Formula & Space group & Method & Calculated Eg^dir [eV] \\
\hline
tetragonal CaCe2Se4 (calcium cerium selenide) & I-42d & DFT-HSE06 & 2.61 \\